initially clean MgO(100) with 5.7 adsorbed HF molecules per nm², cell area 1.41 nm² / HSE06//r2SCAN+rVV10 (remark: a rebuilt layer, which a real surface needn't reach) / vacuum level offset between the modified and unmodified surfaces (modified minus unmodified), referenced to the bulk-like region of the slab -0.80 eV